DFT results

PBEsol on HSE06 geometries predicts that Al on Si's site in alpha-quartz SiO2 (space group P3221) (charge +1, spin 1, about C2 symmetry, nucleus: Al with 4 O at 1.67 to 1.80 Å, part of the defect, 1.8 Å from the atom with the most spin) (remark: HSE06, which gave the structure, may spread the hole too far) has an e²qQ/h of ²⁷Al of -12.7 MHz and a Voronoi atomic spin population ρ of -0.013 electrons.
r2SCAN+rVV10 predicts that the reaction SiH2Cl* → SiH2* + Cl* (decomposition of an adsorbed fragment; the group's Cl moves to a surface Si atom that is two bonds from its site, and its Si atom bonds to a surface Si atom that is two bonds from its site) at the two atoms of one dimer (Si-SiH2Cl and Si-Cl) on otherwise clean Si(001)-2×1, with one C atom just under the site (2.36 nm² cell) (remark: this method missed its lab check on barriers; a state with two lone dangling bonds may have a lower, spin-polarized form; other bonds change too) has an activation energy of 0.90 eV and a ΔE‡_rev of 0.91 eV.
collision-limit rate theory on PW6B95-D3(BJ)//ωB97X-D3(BJ) predicts that the exchange reaction RhCl(PF3)2(g) + BH3(g) → RhH(PF3)2(g) + BH2Cl(g) (remark: not checked against measurements; no saddle was found, and the real rate may be far lower; the pair may be trapped as a complex) has an upper bound on log10(k_∞/cm³ molecule⁻¹ s⁻¹) at 100 °C of -9.2, an upper bound on log10(k_∞/cm³ molecule⁻¹ s⁻¹) at 200 °C of -9.2, an upper bound on log10(k_∞/cm³ molecule⁻¹ s⁻¹) at 300 °C of -9.1 and an upper bound on log10(k_∞/cm³ molecule⁻¹ s⁻¹) at 400 °C of -9.1.
B2GP-PLYP-D3(BJ)//ωB97X-D3(BJ) gives gaseous Hf(NH2)(NMe2) (name: amido(dimethylamido)hafnium) (remark: not checked against measurements; more diffuse functions might bind the anion more) an EA_ad of 0.02 eV and an E(neutral) − E(anion) at the anion's equilibrium geometry of 0.12 eV.
HSE06 + Boltzmann transport with a constant mean free path predicts that ZrP (space group Fm-3m) (r2SCAN structure) (remark: the same calculation in r2SCAN missed its lab check) has an effective carrier density derived from the magnitude of the averaged Hall coefficient at 295 K of 3.36 ×10²² cm⁻³ and a Hall-effect mobility at 295 K per nm of carrier mean free path of 1.95 cm²/(V s).
r2SCAN+rVV10 gives wurtzite GaN co-doped with Mg (25% of cation sites) and Si (25% of cation sites) (zero external stress, random alloy modelled by one Ga24Mg12Si12N48 SQS) a V per cation of 22.00 Å^3, a unit-cell c/a ratio of 1.610 and an average internal parameter u of 0.3791.
ωB97M-V//ωB97X-D3(BJ) gives gaseous IrI(CO)⁻ (anion of: carbonyliodoiridium) a ground-state spin multiplicity (2S + 1) of 2.
r2SCAN ΔSCF on r2SCAN+rVV10 geometries predicts that a surface O atom (bonded to H and 2 Hf, and to Sn of the adsorbate; 0.1 Å above the adsorbate-free surface's top heavy atom) beside the adsorbed product of the step O-H* + Sn(NMe2)4 → O-Sn(NMe2)3* + HNMe2 on hydroxylated (001) face of monoclinic-phase HfO2 bearing 7.6 bridging OH groups per square nanometer (θ = 0.95 nm⁻²) (remark: its lab check passed, but had no case like this; the product may have lower forms) has an O 1s binding energy (referenced to the vacuum level of the adsorbate-free surface, calibrated to one measured line) of 537.14 eV, an O 1s CLS relative to the substrate component of 1.84 eV, an initial-state O 1s chemical shift referenced to the substrate signal of 1.00 eV and a relaxation contribution to the O 1s chemical shift with respect to the substrate peak of 0.84 eV.
r2SCAN gives a single oxygen vacancy co-decorated with H and F near the amorphous HfO2/amorphous In2O3 heterointerface (z = 0.0 Å into amorphous HfO2, with z = 0 at interface 1) (remark: one site in one model; shallow levels aren't counted) a stable charge state across the a-In2O3 band gap of 2 e.
r2SCAN+rVV10 gives Cl adsorbed on clean Al(111), coverage 14.5 nm⁻² (0.83 nm² supercell) (remark: a rebuilt layer, which a real surface needn't reach) an initial mean Bader charge on lifted surface Al with 4 bonds to added Cl of 0.01 e and a mean Bader charge of lifted surface Al bonded to 4 Cl from the added atoms, after modification of 2.47 e.
PBE0-D3(BJ)/SMD//B3LYP-D4 predicts that the aqueous cleavage of the B-N bond of B(OH)2-NHB(NH2)2 (a cluster model of boron nitride) by HF with H3O⁺ (explicit solvation by 3 extra waters, 1 molar etchant in preassociated form, associative channel) (remark: this method missed its lab check) has an overall free-energy barrier ΔG‡ (25 °C, largest climb from the reactants or any earlier minimum) of 44.2 kJ mol⁻¹ and a log10 of the reaction rate per bond in 1/s from the Eyring equation at 25 °C with the preassociated etchant complex at 1 M of 5.0.
harmonic transition-state theory on optB88-vdW//rev-vdW-DF2 gives iodine transfer from adsorbed SiI3N(C(CH3)(NCH3))(CH3) to the Co/Si-terminated CoSi(100) surface leaving adsorbed SiI2N(C(CH3)(NCH3))(CH3) (remark: the same calculation in rev-vdW-DF2 missed its lab check on barriers; the saddle is mainly another motion than the bond's breaking) a lg(k_rev/s⁻¹) at 300 °C, site-normalised, unit coverages of -2.3 and a log10 of the reactive sticking coefficient at 300 °C of 0.0.